Computed values

According to r2SCAN, an extra Ni atom in amorphous HfAl2O5 (charge +2, mean over cells' lowest sites) (remark: a learned potential made the glass) has a Bader effective charge of Ni, positive for electron loss of 1.24 e and a total spin magnetic moment of 2 μ_B.
At the r2SCAN on r2SCAN+rVV10 geometries level, a surface Ni atom (bonded to 5 Si, and to I of the adsorbate; 0.3 Å above the adsorbate-free surface's top heavy atom) beside intact adsorbed HI on bare NiSi(010), in the setting Pnma, whose b is the shortest axis (coverage 0.89 per nm²) (remark: the thin slab distorts; the surface is metastable, as it has a lower form; at best metastable, as a reacted form is lower) shows a Bader atomic charge q(Ni) in the electronic ground state of -0.31 e and a Bader charge of Ni with the core hole (hole charge included) of 0.06 e.
According to r2SCAN, interstitial Ni in borosilicate glass at 4 B : 15 Si (defect charge +1, energetically preferred site of each cell, arithmetic mean over cells) (remark: the glass is a bond-switching model) has a Bader effective charge of Ni, positive for electron loss of 0.76 e and a total spin magnetic moment of 1 μ_B.
According to r2SCAN, an excess Ni atom in non-crystalline La2Si2O7 (defect charge +3, energetically preferred site of each cell, arithmetic mean over cells) (remark: a learned potential made the glass) has a Bader effective charge of Ni, positive for electron loss of 1.38 e and a total spin magnetic moment of 1 μ_B.
According to r2SCAN, an excess Ni atom in non-crystalline Si2N2O (0 charge state, average over supercells) (remark: a learned potential made the glass) has a Bader charge of Ni at the migration saddle point of 0.23 e, a M_tot at the migration TS of 0.0 μ_B, a Ni nearest-neighbor distance at the top of the migration barrier of 1.94 Å and an E_strain(TS) of the amorphous host, migration of 0.87 eV.